Calculations on CoPtRu2Al4 (No. 99) with DFT-PBEsol yield a lowest optical phonon frequency at Γ (imaginary shown as negative) of 80.51 cm⁻¹. With SevenNet-l3i5 (machine-learned potential), we obtain for NbW2AlC2 (No. 194) a lowest optical phonon frequency at Γ (imaginary shown as negative) of 38.93 cm⁻¹. Calculations on Y2Ag2HfZrS8 (C2/m) with MACE-MPA-0 (machine-learned potential) yield a lowest optical phonon frequency at Γ (imaginary shown as negative) of 40.84 cm⁻¹. With MACE-MPA-0 (machine-learned potential), we obtain for V4FeIr5 (P4/mmm) a lowest optical phonon frequency at Γ (imaginary shown as negative) of 45.42 cm⁻¹. Calculations on BaAl2HfO6 (No. 123) with SevenNet-0 (machine-learned potential) yield a lowest optical phonon frequency at Γ (imaginary shown as negative) of -220.1 cm⁻¹. With PET-MAD-S 1.6 (machine-learned potential), we obtain for Ga5N3Se3 (No. 25) a lowest optical phonon frequency at Γ (imaginary shown as negative) of 65.54 cm⁻¹. Calculations on C8H7BrO2Ru (No. 2) (at 4 GPa) with r2SCAN+D3(BJ) yield a lowest optical phonon frequency at Γ (imaginary shown as negative) of 58.60 cm⁻¹. Calculations on TlPrCdSe3 (Cmcm) with MACE-MPA-0 (machine-learned potential) yield a lowest optical phonon frequency at Γ (imaginary shown as negative) of 12.78 cm⁻¹. Calculations on Ag3TlTiS4 (No. 215) with PET-OMAD-S (machine-learned potential) yield a lowest optical phonon frequency at Γ (imaginary shown as negative) of 39.75 cm⁻¹. With PET-OMat-S (machine-learned potential), we obtain for V2Hf2O7 (No. 12) a lowest optical phonon frequency at Γ (imaginary shown as negative) of -58.85 cm⁻¹. With MACE-MPA-0 (machine-learned potential), we obtain for ScFeO3 (R-3c) a lowest optical phonon frequency at Γ (imaginary shown as negative) of -227.4 cm⁻¹. With MACE-MPA-0 (machine-learned potential), we obtain for Ti2Pt6B (No. 225) a lowest optical phonon frequency at Γ (imaginary shown as negative) of 40.34 cm⁻¹. Calculations on Ca2SiSe4 (No. 65) with DFT-PBEsol yield a lowest optical phonon frequency at Γ (imaginary shown as negative) of 65.30 cm⁻¹, a reflectance (589 nm) of 24.29 %, a 589 nm refractive index of 2.902, an extinction coefficient at 589 nm of 0.327, a 193 nm refractive index of 1.908 and an extinction coefficient at 193 nm of 2.366. With MACE-MPA-0 (machine-learned potential), we obtain for Hf4AuHgC2 (No. 187) a lowest optical phonon frequency at Γ (imaginary shown as negative) of 39.97 cm⁻¹. Calculations on ordered In0.5Al0.5As (No. 156) (-3% biaxial strain in the (11-20) plane) with DFT (LDA) yield a lowest optical phonon frequency at Γ (imaginary shown as negative) of 44.05 cm⁻¹. Calculations on Hf3Pt (No. 223) with DFT-PBEsol yield a lowest optical phonon frequency at Γ (imaginary shown as negative) of 75.88 cm⁻¹. With BEEF-vdW, we obtain for SrB2S4 (Cccm) a lowest optical phonon frequency at Γ (imaginary shown as negative) of 49.58 cm⁻¹. With MACE-MPA-0 (machine-learned potential), we obtain for Au4Cu4Ge (No. 139) a lowest optical phonon frequency at Γ (imaginary shown as negative) of 20.97 cm⁻¹. With PET-MAD-S 1.6 (machine-learned potential), we obtain for Sc2Au2Cd3 (No. 12) a lowest optical phonon frequency at Γ (imaginary shown as negative) of 53.15 cm⁻¹. Calculations on SnHgSe2 (I-42d) with PET-MAD-S 1.6 (machine-learned potential) yield a lowest optical phonon frequency at Γ (imaginary shown as negative) of -37.33 cm⁻¹. Calculations on Nb3Pt2 (No. 139) with DFT-PBEsol yield a lowest optical phonon frequency at Γ (imaginary shown as negative) of 93.34 cm⁻¹. With rVV10, we obtain for Ti2ZrMoTe8 (P2/m) a lowest optical phonon frequency at Γ (imaginary shown as negative) of 26.27 cm⁻¹. With r2SCAN+D3(BJ), we obtain for C6H11F6N2P (No. 14) a lowest optical phonon frequency at Γ (imaginary shown as negative) of 29.78 cm⁻¹. With DFT-r2SCAN, we obtain for UNi2In (No. 225) (+3.6% biaxial strain in the (001) plane) (remark: doubtful) a lowest optical phonon frequency at Γ (imaginary shown as negative) of -74.10 cm⁻¹. Calculations on Mg3Al2Se6 (No. 146) with DFT-PBEsol yield a lowest optical phonon frequency at Γ (imaginary shown as negative) of 52.23 cm⁻¹, a relative permittivity εr (electronic contribution, averaged over directions) of 5.256, a static refractive index n(0) averaged over directions of 2.292 and a refractive index difference ne − no of 0.023. With PET-OMAD-S (machine-learned potential), we obtain for ordered InP0.25Sb0.75 (No. 121) a lowest optical phonon frequency at Γ (imaginary shown as negative) of 42.68 cm⁻¹. Calculations on PdPt4 (C2/m) with EAM (force field) yield a lowest optical phonon frequency at Γ (imaginary shown as negative) of 78.81 cm⁻¹. Calculations on a sheet of SnHfS2Se2 with PET-OMat-S (machine-learned potential) yield a lowest optical phonon frequency at Γ (imaginary shown as negative) of 33.13 cm⁻¹. With PET-OMat-S (machine-learned potential), we obtain for SrY2S3 (Immm) a lowest optical phonon frequency at Γ (imaginary shown as negative) of 95.35 cm⁻¹. Calculations on ordered CdAl0.5In1.5S4 (No. 166) with DFT-PBEsol yield a lowest optical phonon frequency at Γ (imaginary shown as negative) of 50.55 cm⁻¹, a relative permittivity εr (electronic contribution, averaged over directions) of 7.182 and a static refractive index n(0) averaged over directions of 2.680. Calculations on Hf6RhPb2 (No. 189) with SevenNet-0 (machine-learned potential) yield a lowest optical phonon frequency at Γ (imaginary shown as negative) of 38.42 cm⁻¹. Calculations on Li2Nb2Se3S (P3m1) with PET-OMAD-S (machine-learned potential) yield a lowest optical phonon frequency at Γ (imaginary shown as negative) of 45.69 cm⁻¹.